DFT results

* Tl2CdSnS4 (space group Pmma): r²SCAN density ρ 6.58 g/cc, signed distance to the hull of all other phases (positive above) 34 meV/atom, cohesive energy of the solid 3.08 eV per atom
* CaMg5P4 (space group P-3m1): HSE06 calculated energy gap 1.97 eV
* NaFeF4 (space group P21/c): r2SCAN+U magnetic moment 0.00 μB/atom
* WTeO5 (space group Pc): r²SCAN calculated lowest direct bandgap 2.84 eV
* BaB2O3F2 (space group C2): HSE06 enthalpy of formation -3.04 eV per atom
* Sr[B(OH)4]2 (space group P4/nnc): r2SCAN+rVV10 enthalpy of formation -1.70 eV per atom
* SrIrBe (space group P63/mmc): r²SCAN calculated energy gap 0.00 eV
* Lu6RuTe2 (space group P-62m): PBE magnetic moment 0.00 μB/atom
* SmBiTe (space group P4/nmm): r2SCAN+rVV10 density ρ 8.86 g/cc, signed distance to the hull of all other phases (positive above) -63 meV/atom, D(E_F) 0.14 per eV per atom
* LiV4O8 (space group Cc): r2SCAN+U volume 9.4 Å^3/atom
* IrPdB (space group Fdd2): PBE density ρ 13.61 g/cc, cohesive energy of the solid 6.04 eV per atom, D(E_F) 0.45 per eV per atom
* raspite (PbWO4) (space group P21/c): r²SCAN r2SCAN electronic dielectric constant 4.71 [experiment: PbWO4 (I41/a): electronic permittivity = 4.3 (single crystal, in the basal plane, 293 K, infrared reflectivity oscillator fit)]